DFT results

Compound & Case & Theory & Remark & Isotropic As-75 hyperfine coupling of the atom with the most spin (charge state -2) [MHz] \\
\hline
an In vacancy near the interface of Al2O3 on As-terminated In0.5Ga0.5As(001) & 5.4 Å into the In0.5Ga0.5As from interface 2, the lower As-terminated (001) face of In0.5Ga0.5As against Al2O3, at a site bonded to 4 As & HSE06 hybrid DFT & one site in one model; this method missed its lab check & 186.0 \\